Computed values

- AlAu<sub>2</sub>Zr<sub>3</sub> (space group Fd-3m, #227): r2SCAN+D3(BJ)-ATM theoretical gap between the highest occupied and lowest unoccupied levels 0.000 eV
- ScPt2Ag (space group I4/mmm), Cu substituting for Ag, 1 in 8: r2SCAN unit-cell edge length a 4.107 Å, lattice constant c 7.742 Å, average bond length at the dopant site (12 nearest neighbors) 2.802 Å, change in average atomic volume -0.882 %
- Ni<sub>2</sub>Ba<sub>2</sub>Si<sub>3</sub>Ge (space group Pm, #6): r2SCAN (remark: doubtful: the reference from which the result counts may be unsound) mixing energy relative to BaNiGe<sub>2</sub> and BaNiSi<sub>2</sub> in the Cmcm structure -10.95 meV per atom
- GaHg<sub>2</sub>CuTe<sub>4</sub> (space group I-42m, #121), antimony-for-tellurium substitution (Sb<sub>Te</sub>), 1 of 16 replaced: optB88-vdW (remark: doubtful: it includes the strain energy of another functional's geometry) substitution energy E<sub>sub</sub> 0.7 eV
- Sn4Ge3Si9 (space group Pm), neutral Ge vacancy (next to 2 Ge, 1 Si and 1 Sn), 32-atom cell, from the pure elements: LDA (remark: doubtful: it includes the strain energy of another functional's geometry) defect formation energy 1.7 eV
- Al<sub>3</sub>GaIn<sub>2</sub>P<sub>6</sub> (space group P3m1, #156), silicon-for-indium substitution (Si<sub>In</sub>) (site 1 of 2), 1 of 6 replaced: r2SCAN unit-cell edge length a 3.939 Å, lattice constant c 19.40 Å, average bond length at the dopant site (4 nearest neighbors) 2.269 Å, change in average atomic volume -1.638 %
- BiV<sub>11</sub>Zr<sub>12</sub>C<sub>4</sub> (space group R3m, #160): PBEsol average DOS within approximately ±0.4 eV of the Fermi level 1.169 states/eV per atom
- Ba3GeO5 (space group P-43m), Na substituting for Ba, 1 in 12: HSE06 (remark: doubtful: it includes the strain energy of another functional's geometry) substitution energy E<sub>sub</sub> 4.4 eV
- zircon-type LuVO4 (space group I41/amd), Ge substituting for V, 1 in 6: PBEsol net spin magnetisation per cell 1 Bohr magnetons, largest local spin magnetic moment μ<sub>spin</sub> 0.145 Bohr magnetons
- Sc4P3N (space group Pm-3m): r2SCAN (remark: doubtful: the cell and its end members may not have kept one structure) mixing energy relative to ScN and ScP in the Fm-3m structure 280.9 meV per atom
- TiRhPtAu (space group I-4m2), (100) surface, 9.9 Å film: HSE06 work function φ 4.5 eV
- Co<sub>3</sub>Si (space group P6<sub>3</sub>/mmc, #194), gallium-for-silicon substitution (Ga<sub>Si</sub>), 1 of 6 replaced: r2SCAN (remark: doubtful: the cells may be in different spin or electronic states, so their differences needn't come from the stated change) substitution energy E<sub>sub</sub> -1.1 eV
- MgFe4Rh5 (space group P4/mmm), (110) surface, 8.4 Å film: r2SCAN specific surface energy 2.1 J/m^2
- Zr<sub>2</sub>Hf<sub>3</sub>S<sub>8</sub>Te<sub>2</sub> (space group P-3m1, #164), neutral sulfur-site vacancy (V<sub>S</sub>) (site 1 of 4), 45-atom host supercell, chemical potentials taken from the elemental phases: r2SCAN+D3(BJ) defect formation energy 4.2 eV
- SnIr<sub>2</sub>Sr<sub>2</sub>(010) slab (space group C2/c, #15), 9.1 Å thick: r2SCAN+SOC average DOS within approximately ±0.2 eV of the Fermi level 0.540 states/eV per atom
- YLuS2Te (space group C2): B3LYP theoretical electronic band gap 2.9 eV
- 2H-MoSe<sub>2</sub>, rhodium-for-molybdenum substitution (Rh<sub>Mo</sub>), 1 of 8 replaced: LDA (remark: doubtful: the moment doesn't fit the electron count, so bands are partly filled on this k-mesh) net spin magnetisation per cell 1.373 Bohr magnetons, largest local spin magnetic moment μ<sub>spin</sub> 0.407 Bohr magnetons
- InAu<sub>4</sub>Si (space group P-1, #2): r2SCAN average DOS within approximately ±0.4 eV of the Fermi level 0.291 states/eV per atom
- K2CdGeSe4 (space group I-42m), (001) surface, 13.6 Å film: PBEsol (remark: doubtful: the gap is so narrow that the bands may be crossed or inverted) theoretical electronic band gap 0.1 eV
- Bi<sub>2</sub>Sc<sub>2</sub>K<sub>2</sub>Se (space group I4/mmm, #139): PBEsol average DOS within approximately ±0.4 eV of the Fermi level 0.331 states/eV per atom
- NbNaCs<sub>2</sub>OF<sub>5</sub> (space group I4mm, #107), neutral interstitial sodium (Na<sub>i</sub>), 30-atom host supercell, chemical potentials taken from the elemental phases: PET-MAD-S 1.6 (machine-learned potential) defect formation energy 1.6 eV
- Mo<sub>3</sub>W<sub>2</sub>S<sub>4</sub>Se<sub>6</sub> (space group Cm, #8), neutral sulfur-on-selenium antisite defect (S<sub>Se</sub>) (site 6 of 6), 30-atom supercell: rMS-RPBEl theoretical widest band gap in the vicinity of the Fermi level 1.049 eV, theoretical gap between the highest occupied and lowest unoccupied levels 1.049 eV
- Ga<sub>7</sub>Cu<sub>2</sub>Sr<sub>3</sub> (space group C2/m, #12): PBEsol bulk elastic modulus 61 GPa
- MgZr5In6 (space group P-1), Sc substituting for Zr (next to 8 In, 1 Mg and 3 Zr), 1 in 10: HSE06 substitution energy E<sub>sub</sub> -0.2 eV